First-principles data

GGA-PBEsol predicts that Pb₂TiCaO₆ (space group F-43m, #216) has a mean electron effective mass of 0.37 m_e. PET-MAD-S 1.6+D3(BJ) (machine-learned potential) predicts that C₅H₅Br₂N (space group Pca2₁, #29) (at 3 GPa) (remark: doubtful: it relaxed to a cell whose proportions differ from the given one's by over 8%; without LO-TO splitting) has a highest zone-center phonon frequency of 3257 cm-1. PET-OMAD-S (machine-learned potential) gives Hg₃Sn₃Se₅Te (space group P4mm, #99) a volume of 25.3 Å³/atom. PET-OMat-S (machine-learned potential) gives AuSc₂Mg₂ (space group I4/mmm, #139) a bulk modulus of 53 GPa. HSE12 gives Pb₃ZnLa₅ (space group P6₃/mcm, #193) a calculated band gap of 0.00 eV. GGA-PBEsol gives Y4AuAsSe2 (space group P2/m) (-0.8% uniaxial strain along [010]) a volume of 23.7 Å³/atom. MACE-MPA-0 (machine-learned potential) gives PtCd₂O₄ (space group Cmmm, #65) (remark: without LO-TO splitting) a highest zone-center phonon frequency of 508 cm-1. DD-r2SCANH gives C₃I₃N₃ (space group R-3c, #167) (at 3 GPa) a calculated smallest direct gap of 3.975 eV. HSE predicts that WTa₄ (space group I4/m, #87) has a calculated band gap of 0.00 eV. GGA-PBEsol gives Hg₂Pb₃S₂Te₃ (space group Cm, #8) (-1.6% [010] uniaxial strain) a volume of 28.2 Å³/atom. GGA-PBEsol predicts that LiTePSe (space group R3m, #160) has a volume of 25.7 Å³/atom. HSE predicts that Sn₂GePb (space group P-6m2, #187) (biaxially strained by +1.6% in the (10-10) plane, cell otherwise fixed) has a density of states within about 0.2 eV of the Fermi level of 0.094 states/eV per atom.